Q: What does r²SCAN give for niobium on the zirconium site in polar orthorhombic zirconia?
A: The dNN(Nb–O) at q = -4 is 2.11 Å, the Nb dopant offset from the lattice site at q = -4 is 0.60 Å, the dNN(Nb–O) at q = -5 is 2.10 Å and the Nb dopant offset from the lattice site at q = -5 is 0.64 Å.